Simulation summary

When ordered Ga0.5Al0.5P in P-4m2 is calculated with r2SCAN meta-GGA, the electron density of states mass is 1.1 m_e, the effective density of conduction states at 300 K is 3e+19 per cm³, the distance to the next conduction band is 0.00 eV, the hole mass is 0.51 m_e, the hole density of states mass is 1.4 m_e and the effective density of valence states at 300 K is 4.3e+19 per cm³. We ran r2SCAN meta-GGA on Ca5AgIn4 in P4/mmm and found that its energy of formation is -0.52 eV/atom. When MoCr2MnAl2 in P4mm is calculated with r2SCAN meta-GGA, the field gradient Vzz (Mo) is 1.50 ×10²¹ V/m², the field gradient's asymmetry (Mo) is 0.00, the quadrupole coupling size (Mo) is 0.799 MHz, the highest NQR line (Mo) is 0.240 MHz, the field gradient Vzz (Mn) is -0.76 ×10²¹ V/m² and the field gradient's asymmetry (Mn) is 0.00. When ScIrGe in P-62m is calculated with r2SCAN meta-GGA, the colour CIELAB (L*) is 71, the colour CIELAB (a*) is 8, the colour CIELAB (b*) is 0.00 and the colour CIELAB (C*) is 8. When Mn2FeGeN in P4/mmm is calculated with r2SCAN meta-GGA, the states at the Fermi level per eV per atom of its element (Mn 3d) is 0.35, the states at the Fermi level per eV per atom of its element (Fe 3d) is 0.51, the states at the Fermi level per eV per atom of its element (Ge 4s) is 0.020, the states at the Fermi level per eV per atom of its element (Ge 4p) is 0.22 and the states at the Fermi level per eV per atom of its element (N 2p) is 0.084. When Mg5RhPt6 in Immm is calculated with r2SCAN meta-GGA, the mean Bader charge (Mg) is 1.62 e, the mean Bader charge (Rh) is -0.27 e and the mean Bader charge (Pt) is -1.31 e. We ran HSE06 hybrid DFT on K7O2ICl2 in I4/mmm and found that its theoretical least direct gap is 2.13 eV, its theoretical band gap with spin-orbit coupling is 2.12 eV and its theoretical least direct gap with spin-orbit coupling is 2.12 eV. When C2H5N11O2 in P-1 is calculated with r2SCAN+rVV10 shifted to the HSE06 gap, the refractive index at long wavelengths is 1.72, the electronic permittivity is 2.95, the refractive index at 589 nm is 1.75, the birefringence at long wavelengths is 0.317, the birefringence at 589 nm is 0.340 and the Abbe number is 26.